First-principles data

Cu2HgSe2SiTe2 (C2) by GW (G0W0@HSE06) -> quasiparticle weight at valence top 0.76, quasiparticle weight at conduction bottom 0.79
C6H4I2N2O2 (P21/c) by r2SCAN+rVV10 -> energy above hull 479 meV/atom, cohesive energy 4.59 eV/atom, density 2.85 g/cm³, formation energy with spin-orbit coupling 0.028 eV/atom
KCa(CO3)F (P-6m2) by r2SCAN shifted to the HSE06 gap -> refractive index at long wavelengths 1.54, electronic permittivity 2.36, refractive index at 589 nm 1.55, birefringence at long wavelengths 0.105, birefringence at 589 nm 0.111, Abbe number 72
Pb2RaSr3 (Pmc21) by DFT-r2SCAN -> nearest neighbours (Sr–Pb) 3.34 Å, nearest neighbours (Ra–Pb) 3.67 Å
Ga6IrLa (P4/mmm), recoil-free γ-ray resonance absorption by iridium-193 by DFT-r2SCAN -> isomer shift against Ir metal (Ir) 0.15 mm/s
LaInGeS4 (P21) by r2SCAN+rVV10 -> mean Bader basin volume (La) 21.1 Å³, mean Bader basin volume (In) 29.3 Å³, mean Bader basin volume (Ge) 12.4 Å³, mean Bader basin volume (S) 29.7 Å³
LiCa2CuN2 (P42/mnm) by DFT-r2SCAN -> gap slope with pressure -5.8 meV/GPa, calculated gap slope with log volume 0.48 eV, calculated least direct gap slope with log volume 0.48 eV, hydrostatic bulk modulus 81.8 GPa
K6Mo4O21U2 (P-1) by r2SCAN shifted to the HSE06 gap+SOC -> refractive index at 589 nm (at 23° from b) 1.80, refractive index at 589 nm (at 16° from a) 1.82, refractive index at 589 nm (at 36° from c) 1.85